Computed values

Ta2CS2 (P321) by r²SCAN+rVV10 -> formation energy from the elements -1.09 eV atom⁻¹
ScTe2 (P-3m1) by rVV10 -> formation energy from the elements -0.87 eV atom⁻¹
Li2Ba2Mg2Al2GeSiN8 (C2) by r²SCAN -> formation energy from the elements -1.06 eV atom⁻¹
WV12Ta6TiS38 (No. 1) by r²SCAN -> formation energy from the elements -1.15 eV atom⁻¹
Ti2BN (No. 164) by r²SCAN -> formation energy from the elements -1.39 eV atom⁻¹
Hg3Ga2Sn6I14Br2Cl8 (P-1) by r²SCAN -> formation energy from the elements -0.73 eV atom⁻¹
CoCu11La12O36 (No. 2) by HSE06 -> formation energy from the elements -2.04 eV atom⁻¹
half-Heusler CoMnSb (No. 216) by r²SCAN -> formation energy from the elements -0.14 eV atom⁻¹
Sn3Ca4Te7 (No. 166) by r²SCAN+rVV10 -> formation energy from the elements -1.18 eV atom⁻¹
VNb11Si11B (No. 38) by r²SCAN -> formation energy from the elements -0.58 eV atom⁻¹
Sr2ErNbO6 (C2/m) by r²SCAN -> formation energy from the elements -3.42 eV atom⁻¹
FeMn4RaGe2Sb (No. 123) by r²SCAN -> formation energy from the elements -0.31 eV atom⁻¹